## bismuth solute at the Σ11[1-10](332) symmetrical tilt grain boundary in face-centered cubic copper, solute on the Cu site 1.4 Å away from the interface plane, boundary area of 1.20 nm² per solute atom
DFT (r2SCAN) results
remark: this method missed its lab check
segregation energy from a substitutional site in bulk Cu (negative if bound): -0.42 eV